| Crystal | System | Method | Remark | Lower limit of the base-10 logarithm of the rate of uptake on TiN(100) relative to that on SiO2 at 550 °C | log10(r_TiN(100)/r_SiO2) upper bound (550 °C) |
|---|---|---|---|---|---|
| TiN(100) (bare) versus OH-terminated a-SiO2 at 4.1 per nm² | initial uptake of MoCl5 after the inhibitor acetylacetone (enol) (100 Pa; a full layer wherever it stays), precursor partial pressure 10 Pa | transition-state theory on r²SCAN+rVV10 (no better than guessing on published processes) | this method missed its lab check on sticking probabilities; first steps on ideal surfaces, not a film's selectivity; one patch of a glass that a learned potential made; the limits are for a further step that takes 1 s or no time; the slab has a lower form; this approach missed its lab check on selectivity; uptake on SiO2 may be too low; uptake on TiN(100) may be too high | -4.1 | 2.2 |